Simulation summary

BaSrAuAs [F-43m]; HSE06; computed lowest direct band-gap energy E_dir 1.286 eV
InGa2AlAs4 [Cm]; HSE06; computed lowest direct band-gap energy E_dir 1.315 eV
rhombohedral BaSrS2O8 [#148], on the lattice of BaSrSe2O8; HSE06; computed lowest direct band-gap energy E_dir 7.340 eV
cubic Tl2SCl6 [#225], on the lattice of Cs2SCl6; r2SCAN; computed lowest direct band-gap energy E_dir 2.648 eV
chalcopyrite CuGaSe2; WC (remark: doubtful: the gap is so narrow that the bands may be crossed or inverted); computed lowest direct band-gap energy E_dir 0.068 eV [measured: band gap 1.68 eV (chalcopyrite)]
cubic Sn6SiO8 [#216]; DD-r2SCANH+SOC; computed lowest direct band-gap energy E_dir 3.138 eV
orthorhombic SnO2 [#62]; r2SCAN; computed lowest direct band-gap energy E_dir 1.937 eV [measured: SnO2 (P42/mnm): band gap 3.6 eV (n-type)]
tetragonal AlP [#136]; mBJ; computed lowest direct band-gap energy E_dir 2.608 eV [measured: AlP (zincblende, F-43m): smallest direct gap 3.62 eV (300 K, excitonic gap, photoluminescence)]
tetragonal SrPtTe [#109], on the lattice of BaPtTe; HSE06 (remark: doubtful: the k-points may have missed a band edge, or a crossing of bands); computed lowest direct band-gap energy E_dir 0.186 eV
monoclinic KBr2 [#12], +1.5% biaxial strain in the (100) plane; TASK; computed lowest direct band-gap energy E_dir 3.012 eV
MgZnSe2 [P3m1]; B1WC; computed lowest direct band-gap energy E_dir 2.611 eV
Al6P5As [Pmm2]; HSE06; computed lowest direct band-gap energy E_dir 2.139 eV
hexagonal NaBeP [#187]; HSE06; computed lowest direct band-gap energy E_dir 2.382 eV
tetragonal Al4NPAs2 [#111], +1% biaxial strain in the (001) plane; MS2; computed lowest direct band-gap energy E_dir 0.394 eV
RbAgSnCl6 [P312]; DSH; computed lowest direct band-gap energy E_dir 5.926 eV
GaAl3P2Sb2 [R3m], +1.2% shear strain between [11-20] and [1-100]; B3PW91; computed lowest direct band-gap energy E_dir 0.863 eV
Pb3SeTe2 [P-3m1]; HSE06; computed lowest direct band-gap energy E_dir 1.072 eV
AgLi4NBr2 [R-3m]; PBE0-1/3; computed lowest direct band-gap energy E_dir 2.865 eV; G_VRH 17.74 GPa; aggregate Young's modulus Y (VRH) 46.47 GPa; elastic tensor component C11 66.64 GPa; elastic tensor component C12 28.97 GPa; elastic tensor component C13 25.48 GPa
tetragonal AgMg2AlTe4 [#121], at 1.5 GPa; DD-RSH-CAM; computed lowest direct band-gap energy E_dir 3.198 eV
rhombohedral YZnPS [#166]; HSE06+D3(BJ); computed lowest direct band-gap energy E_dir 1.884 eV; m_h* (harmonic average over directions) 0.524 m_0; G_VRH 29.80 GPa; aggregate Young's modulus Y (VRH) 75.48 GPa; elastic tensor component C11 137.4 GPa; elastic tensor component C12 47.09 GPa
tetragonal Ba2HgP2 [#139]; r2SCAN0; computed lowest direct band-gap energy E_dir 2.014 eV
orthorhombic TiSiO4 [#65], at 20 GPa; PBE0; computed lowest direct band-gap energy E_dir 3.483 eV
tetragonal CdSiN2 [#122], at 8 GPa; HSE06; computed lowest direct band-gap energy E_dir 3.907 eV
trigonal Mg2Zn2SSe3 [#156], +2% uniaxial strain along [11-20], other dimensions held; HSE06; computed lowest direct band-gap energy E_dir 2.587 eV